First-principles data

DFT (r2SCAN) gives the tetragonal Ti₂MoAu (001) surface (P4/mmm, tetragonal) an energy of hydrogen adsorption with the regularized-restored SCAN (r²SCAN) functional of -0.95 eV, an adsorption energy of OH calculated with the r²SCAN functional of -1.873 eV and a ΔE(H*) − ΔE(OH*) computed with r2SCAN of 0.92 eV.
DFT (r2SCAN) gives tetragonal CaCu₄Sn₂ (I4/mcm, tetragonal) (remark: −0.18 eV on another face) an energy of hydrogen adsorption with the regularized-restored SCAN (r²SCAN) functional of -0.388 eV.
DFT (r2SCAN) predicts that the (041) surface of Mn2Ni5Ge (Pbam) has an energy of hydrogen adsorption with the regularized-restored SCAN (r²SCAN) functional of -0.763 eV.
DFT (r2SCAN) gives monoclinic Hf₄Rh₅Ir (C2/m, monoclinic) an energy of hydrogen adsorption with the regularized-restored SCAN (r²SCAN) functional of -0.889 eV.
DFT (r2SCAN) predicts that the tetragonal FePd₂Au (001) surface (P4/mmm, tetragonal) has an energy of hydrogen adsorption with the regularized-restored SCAN (r²SCAN) functional of -0.22 eV, an adsorption energy of CO calculated with the r²SCAN functional of -1.302 eV and a ΔE(H*) − ΔE(CO*) computed with r2SCAN of 1.09 eV.
DFT (r2SCAN) gives the (111) surface of HfNiRh2 (P4/mmm) an energy of hydrogen adsorption with the regularized-restored SCAN (r²SCAN) functional of -0.92 eV, an adsorption energy of CO calculated with the r²SCAN functional of -2.514 eV and a ΔE(H*) − ΔE(CO*) computed with r2SCAN of 1.59 eV.
DFT (r2SCAN) predicts that the orthorhombic Ti₄N (201) surface (Cmmm, orthorhombic) has an energy of hydrogen adsorption with the regularized-restored SCAN (r²SCAN) functional of -1.51 eV.
DFT (r2SCAN) gives the (103) surface of Hf2Ag (I4/mmm) (slab: large) an energy of hydrogen adsorption with the regularized-restored SCAN (r²SCAN) functional of -1.33 eV.